Computed values

r²SCAN run on orthorhombic Ca2Pt5Ge3 [Ibam, no. 72] finished: ρλ product along the least favorable axis = 23.2 ×10⁻¹⁶ Ω m²